Simulation summary

Al2S2ClBr (Cm), nitrogen dopant on a sulfur site (site 2 of 2), site fraction 1/12 by r2SCAN+rVV10 => net spin moment of the cell 1 μB, largest spin moment on one atom 0.604 μB
B19 TiPd(100) surface (Pmma), 13.6 Å thick film by HSE06 hybrid DFT => density of states within about 0.2 eV of the Fermi level 0.760 states/eV per atom
Ta-Pd compound Ta8Pd, (100) slab, approximately 10 Å thick, with Nb on the outermost Ta sites by DFT (PBEsol) => density of states within about 0.2 eV of the Fermi level 1.141 states/eV per atom
W2FeB2 (P4/mbm), Cu substituting for Fe, 1 in 6 by HSE06 hybrid DFT => density of states within about 0.4 eV of the Fermi level 0.327 states/eV per atom, spin polarisation near the Fermi level 15.75 %, net spin moment of the cell 13.26 μB, largest spin moment on one atom 2.750 μB